| formula | space group | case | theory | remark | result |
|---|---|---|---|---|---|
| CuTiZr (100) | P4/nmm, no. 129 | 4.6-Å-thick slab | HISS | doubtful: it includes the strain energy of another functional's geometry | γ_surf 2.16 J m⁻² |
| AuAsO4 | I-4, no. 82 | - | r²SCAN | - | B_0 58 GPa |
| Ge2Si3C5 | - | Pb-on-Si substitution (PbSi) (site 2 of 3) in a sheet, 1 out of 12 | r²SCAN | doubtful | work function Φ 4.69 eV |
| InAu3Y3Mg2 | Cm, no. 8 | Pd-on-Au substitution (PdAu) (next to 2 In, 4 Mg and 3 Y), 1 out of 9 | r²SCAN | - | DOS within ~0.4 eV of E_F 0.649 states/eV per atom |
| Pb7S5Se2 | I4/mmm, no. 139 | neutral S-on-Se antisite defect (SSe), 28-atom supercell | DFT-LDA | - | calculated occupied-unoccupied gap 0.000 eV |
| Cd2La2PSbO2 | P4mm, no. 99 | Sn-on-Sb substitution (SnSb), 1 out of 4 | r²SCAN | doubtful | calculated width of the largest electronic gap close to E_F 0.733 eV |
| Cd2SeTe (010) | Cm, no. 8 | 4.5-Å-thick slab | HSE | - | E_vac − E_VBM 6.23 eV |
| NbS | P-3m1, no. 164 | In-on-Nb substitution (InNb), 1 out of 18 | HSE | doubtful: it includes the strain energy of another functional's geometry | ΔE_sub 3.00 eV |
| Ga3IrMg3Ge2 (10-10) | P-62m, no. 189 | 5.9-Å-thick slab | r²SCAN | - | work function Φ 4.30 eV |
| Rb2TeO2F4 (110) | C2/m, no. 12 | 5.2-Å-thick slab | HSE | - | electron affinity 1.36 eV |
| NaO (11-20) | P63/mmc, no. 194 | 3.7-Å-thick slab | HSE | - | calculated lowest direct bandgap 2.413 eV |
| Cr4Nb4CN3 | Amm2, no. 38 | neutral O interstitial defect (O(i)), 24-atom simulation cell, with respect to the elemental phases | LAK | doubtful: it includes the strain energy of another functional's geometry | formation energy 2.60 eV |
| Sr3Au4Cu2 | C2/m | Zn substituting for Cu, 1 in 6 | GGA-PBEsol | - | DOS within ~0.4 eV of E_F 0.405 states/eV per atom |
| AlAgCo (100) | I4mm, no. 107 | 8.7-Å-thick slab | GGA-PBEsol | - | γ_surf 1.79 J m⁻² |
| Al3PdTa2 | P63/mmc, no. 194 | - | r²SCAN | - | DOS within ~0.4 eV of E_F 0.365 states/eV per atom |
| Al6Rh5Ru (001) | Immm, no. 71 | 18.9-Å-thick slab | r²SCAN | - | work function Φ 4.76 eV |
| L21 Fe2MnGe (110) | - | 4.0-Å-thick slab | r²SCAN | - | magnetization M 2.25 μB/atom |
| Ti3Sc | Cmcm, no. 63 | - | r2SCAN+rVV10 | - | DOS within ~0.2 eV of E_F 0.822 states/eV per atom |
| MgCdTe2 | C2/m | neutral Cd-on-Te antisite (next to 2 Cd and 4 Mg), 48-atom cell | HSE | - | DOS within ~0.4 eV of E_F 0.095 states/eV per atom |
| SnHfMg2O6 | R3, no. 146 | neutral vacant Mg site (VMg) (site 1 of 2), 40-atom supercell | r²SCAN | - | total spin moment m_s of the cell 2 μB; maximum atom-resolved spin moment 0.293 μB |
| InCuAgHf | - | (110) slab, ca. 14 Å thick | GGA-PBEsol | - | calculated band gap E_g 0.00 eV |
| Al5Cu3Ni2 | Cm, no. 8 | - | DFT-LDA | - | DOS within ~0.4 eV of E_F 0.293 states/eV per atom |
| InAg5 | R3m, no. 160 | Mg-on-In substitution (MgIn), 1 out of 4 | r2SCAN+rVV10 | doubtful | DOS within ~0.4 eV of E_F 0.256 states/eV per atom |
| LaRuIn5 | P4/mmm | neutral In-on-Ru antisite, 28-atom cell, from the pure elements | GGA-PBEsol | - | formation energy 0.94 eV |
| Pb4Cd3Te2SSe4 | Cm | - | HSE | doubtful: it includes the strain energy of another functional's geometry | alloy formation enthalpy from the Cm parent compounds Pb4Cd3S3Se4 and Pb4Cd3Te3Se4 5.803 meV per atom |
| ZrHfS2Te2 | - | neutral vacant Zr site (VZr) in a sheet, 36-atom supercell | GGA-PBEsol | doubtful: the moment doesn't fit the electron count, so bands are partly filled on this k-mesh | calculated occupied-unoccupied gap 0.000 eV |
| VScB4 | - | (11-20) slab, thickness ≈ 8 Å, Y substituted for the outermost Sc | GGA-PBEsol | - | work function Φ 3.87 eV |
| ZnSiSb2 | I-42d | - | PET-OMAD-S (machine-learned potential) | without LO-TO splitting | ω_max(Γ) 336 1/cm |
| Ag3Pt5 | Cmmm, no. 65 | neutral vacant Ag site (VAg) (next to 4 Ag and 8 Pt), 32-atom supercell | HSE | - | DOS within ~0.4 eV of E_F 0.595 states/eV per atom |
| MoW3NbC5 | P3m1, no. 156 | neutral vacant C site (VC) (site 3 of 5), 40-atom supercell | r²SCAN | - | DOS within ~0.4 eV of E_F 0.279 states/eV per atom |
| PbSr4S5 | I4/m, no. 87 | - | r²SCAN | - | calculated band gap E_g 2.74 eV |
| BaRh2Ge2 | I4/mmm | - | DFT-LDA | - | DOS within ~0.4 eV of E_F 0.365 states/eV per atom |